DFT results

1. MgAg2PbS4 in P-42m, tetragonal: DFT (PBEsol) stiffness matrix element C33 68.28 GPa, stiffness matrix element C44 20.17 GPa, Hill-averaged Poisson ratio 0.393, longitudinal wave velocity of the polycrystalline aggregate 3.904 km/s, polycrystalline transverse sound velocity 1.640 km/s, Debye temperature ΘD from the average sound velocity 191.5 K
2. MnCN2 in P-6m2, hexagonal: r2SCAN meta-GGA stiffness matrix element C33 347.2 GPa, stiffness matrix element C44 12.06 GPa, highest Γ-point phonon frequency of the simulation cell 2232 cm^-1, maximum site-projected spin moment 4.368 Bohr magnetons, Hill-averaged Poisson ratio 0.363, longitudinal wave velocity of the polycrystalline aggregate 6.516 km/s